Computed values

Compound  Symmetry  System  Functional  Remark  Result
YSc2In2N5  No. 160  -  PET-MAD-S 1.6 (machine-learned potential)  -  bulk modulus 180 GPa
Sn3CuO4  -  two-dimensional structure  vdW-DF2  -  density of states within about 0.4 eV of the Fermi level 0.136 states/eV per atom
Lu2Te3 (lutetium(III) telluride)  No. 70  (001)-oriented surface, film 18.9 angstroms in thickness  PBEsol  -  ionization potential 4.8 eV
Ag3NO3Se  R3c  Sn substituting for Se, 1 in 4  PBEsol  doubtful: the moment doesn't fit the electron count, so bands are partly filled on this k-mesh  calculated widest gap near the Fermi level 0.458 eV; calculated gap between filled and empty levels 0.000 eV
Ti4SiC2S  No. 187  neutral S-site vacancy, 32-atom host supercell  r2SCAN-L  -  density of states within about 0.4 eV of the Fermi level 0.450 states/eV per atom
BaPdGe2  No. 166  -  r2SCAN  -  formation energy -0.7 eV per atom
MgScPd4Ga2  No. 166  neutral Sc-site vacancy, 32-atom host supercell  HSE03  -  density of states within about 0.4 eV of the Fermi level 0.388 states/eV per atom
SrSnO3 (strontium stannate)  No. 74  Hf on the Sr site, sublattice concentration 1/8  PBEsol  -  substitution energy 1.7 eV